Calculated properties

formula & space group & functional & density of states within about 0.2 eV of the Fermi level [states/eV per atom] \\
\hline
Ag3Cd & Pnnm & WC & 0.270 \\